Task: estimate the PBEsol result for WIr8 (I4/mmm, #139) (remark: without LO-TO splitting).
Answer: maximum zone-center phonon frequency (no LO-TO splitting) 203 1/cm

Q: What does PBEsol give for MnFe3PtNi (Pmm2, #25) (at 7.5 GPa) (remark: doubtful)?
A: The mean atomic volume is 11.3 Å³/atom.

Task: estimate the N12 result for LaIn2BiTe4 (P2/m, #10).
Answer: calculated Eg 0.00 eV

Task: estimate the rev-vdW-DF2 result for SrPbZn2O2S2 (P3m1, #156).
Answer: a 3.873 angstrom, lattice parameter c 11.93 angstrom, density 5.588 g/cm^3 and mean NN distance 2.163 angstrom

Task: estimate the PBEsol+DMFT result for LaCoAl6 (P4/mmm).
Answer: largest long-lived d-shell local moment in the paramagnetic state 0.136 μ_B, largest instantaneous d-electron local moment 1.308 μ_B and mass enhancement m*/m 1.121

Q: What does PBEsol give for PtSi (P6_3/mmc, #194) (on the lattice of PtGe)?
A: The compression modulus is 134 GPa.

Task: estimate the r2SCAN result for BaSrHgSi (F-43m).
Answer: formation energy from the elements -0.49 eV atom⁻¹

Task: estimate the PET-OMAD-S (machine-learned potential) result for CaAu4Hg2 (I4/mmm).
Answer: polycrystalline shear modulus in the Voigt-Reuss-Hill approximation 16.44 GPa, Hill-averaged Young's modulus 46.67 GPa, elastic tensor component C11 128.8 GPa, elastic tensor component C12 79.19 GPa, elastic tensor component C13 73.70 GPa and elastic tensor component C33 158.8 GPa

Task: estimate the r2SCAN result for Pb2NbO4 (I4/mmm, #139) (on the lattice of Ba2NbO4).
Answer: mean NN distance 2.181 angstrom and average distance from the Pb site to its 9 nearest neighbors 2.883 angstrom

Q: What does PBEsol give for Ta2NbIr3Ga3 (Amm2, #38) (Amm2 order with 67% unlike pairs)?
A: The mean atomic volume is 15.2 Å³/atom.

Task: estimate the r2SCAN+D3(BJ)+SOC result for Cd2Al3 (P-3m1, #164).
Answer: density of states within about 0.2 eV of the Fermi energy 0.354 states/eV per atom

Task: estimate the SCAN+rVV10 result for C20H8S2 (P21/c) (remark: doubtful).
Answer: hole effective mass (harmonic mean over directions) 2.667 m_0

Task: estimate the HISS result for C14H24Si2 (C2/m, #12) (at 0.5 GPa).
Answer: calculated Eg (direct) 6.085 eV and hole effective mass (harmonic mean over directions) 2.683 m_0

Task: estimate the r2SCANh result for SnPtS4 (P-4m2, #115) (+3% uniaxial strain along [001]).
Answer: calculated Eg (direct) 2.416 eV

Q: What does PBEsol give for Ti2Co3Ge (P6_3/mmc, #194) (on the lattice of Hf2Co3Ge)?
A: The mean NN distance is 2.500 angstrom and the average distance from the Ti site to its 16 nearest neighbors is 2.879 angstrom.

Task: estimate the r2SCAN result for HfTiTl4Al6 (Amm2).
Answer: mean atomic volume 20.7 Å³/atom